Compound  Symmetry  Case  Theory  Remark  Result  observed
RuO$_{4}$/InP(110), clean surface  -  coverage 0.68 per nm², reacted: split into RuO3 (on In and P) and O (on In and P), 1 Ru-O bond opened  r2SCAN+rVV10  this method missed its lab check; other products may be lower  adsorption energy of the reacted state relative to the gas-phase molecule (negative if exothermic) -4.48 eV  -
zincblende Si$_{0.5}$Ge$_{0.5}$  F-43m  Si vacancy defect adjacent to a H interstitial defect (Vac$_{\mathrm{Si}}$–H$_{\mathrm{i}}$), an ordered alloy, charge -1, spin 1, about C3v symmetry, nucleus: Si with 4 Ge at 2.40 to 2.43 Å, 2.43 Å from the atom with the most spin, mean of 6 alike  DD-PBE0 on HSE06 geometries  -  net unpaired spin inside the atomic Voronoi polyhedron 0.057 electrons  -
gas-phase dissociative electron attachment e⁻ + Hf(NMe2)(OMe) → Hf(NMe2) + OCH3⁻  -  -  r2SCAN-D4//ωB97X-D3(BJ)  not checked against measurements  reaction threshold energy from thermochemistry at 0 K 3.47 eV  -
(111)-oriented orthorhombic NiSi surface  Pnma  outer planes as cut: Ni/Si/Ni/Ni at depths of 0.0/0.2/1.0/1.2 Å, axes: 5.2 × 3.4 × 5.6 Å  optB88-vdW//rev-vdW-DF2  not checked against measurements; the surface reconstructs far from this termination  workfunction 4.95 eV  NiSi (Pnma): work function = 4.82 eV
gas-phase dissociative electron attachment e⁻ + As(tBu)Cl2 → As(tBu)Cl⁻ + Cl  -  -  PBE0-D3(BJ)//ωB97X-D3(BJ)  not checked against measurements  reaction threshold energy from thermochemistry at 0 K 2.09 eV  -
exchange reaction Ga(C$_{2}$H$_{5}$)$_{3}$(g) + AlH$_{3}$(g) → GaH(C$_{2}$H$_{5}$)$_{2}$(g) + AlH$_{2}$(C$_{2}$H$_{5}$)(g)  -  -  ωB97X-D3(BJ)  -  reaction entropy ΔS$_{r}$ (298 K, 1 bar) 35.4 J/(mol K); vibrational zero-point term in Δ$_{r}$H 2.2 kJ/mol  -
intermediate in the aqueous cleavage of the Si-C bond of Si(OH)3-CH2CH2SiH3 (a cluster model of SiC or SiCO) by HF  -  3 further explicit waters, etchant at 1 mol/L, associative path; at this point: adduct  ωB97M-V/SMD//B3LYP-D4  -  Wiberg bond order between the central Si and the leaving C 0.74; intrinsic atomic orbital partial charge on the central silicon atom 1.81 e; charge of the departing C atom in the intrinsic atomic orbital basis -0.71 e; Wiberg bond order (WBO) of the new silicon–fluorine bond 0.45  -
gas-phase reaction Mo(OH)5 → Mo(OH)4 + OH  -  -  a collision-limit estimate on CCSD(T)//PBE0-D3(BJ)  not checked against measurements  log10 of the upper limit to the high-pressure-limit rate constant (s⁻¹) at 200 °C -20.2; log10 of the upper limit to the high-pressure-limit rate constant (s⁻¹) at 300 °C -13.4; log10 of the upper limit to the high-pressure-limit rate constant (s⁻¹) at 400 °C -8.6  -
clean Mo(110) surface  -  C atom (bonded to H and 2 C) of intact adsorbed Pt(MeCp)Me3, coverage 0.89 per nm²  r2SCAN ΔSCF on r2SCAN+rVV10 geometries  its lab check passed, but had no case like this; partly dissociated, with a bond stretched by over 18%  C 1s XPS peak position on a Fermi-referenced binding-energy scale calibrated with one measured line 283.72 eV  -
gas-phase reaction Mg(EtCp)2 + HF → Mg(EtCp)F + EtCpH  -  -  transition-state theory on r2SCAN-D4//PBE0-D3(BJ)  not checked against measurements; the saddle lies below the separated products; the reactants first form a complex; the barrier from the reactants' complex may be much higher; at the collision or kT/h limit  log10 of the effective first-order rate constant in s⁻¹ for 100 Pa of coreactant at 200 °C 6.9; log10 of the effective first-order rate constant in s⁻¹ for 100 Pa of coreactant at 300 °C 6.9  -
reaction Ru(dmbd)(CO)3* → Ru(dmbd)(CO)2* + CO* on Ru(10-15)  -  dmbd: 2,3-dimethylbutadiene  optB88-vdW//rev-vdW-DF2  this method puts whole depositions too far uphill; a bond is so stretched that an adsorbate may be little more than its pieces  reaction energy for separately adsorbed reactants and products -1.87 eV  -
L21 SnCuRh$_{2}$  -  r2SCAN structure  PBEsol + Boltzmann transport with a constant mean free path  the same calculation in r2SCAN missed its lab check  low-field Hall coefficient R$_{0}$ at T = 295 K 4.29 ×10⁻¹⁰ m³/C  -